Simulation summary

We ran HISS on C on N's site with added H near the interface of Al2O3 on GaN(0001) (6.1 Å into the GaN from interface 2, the N face, (000-1), of GaN against Al2O3) (remark: one site in one model; the passivant doesn't stay bonded at the defect; not checked against measurements) and found that its detachment energy of hydrogen as a free atom, with the charge state staying at +1 is 3.05 eV.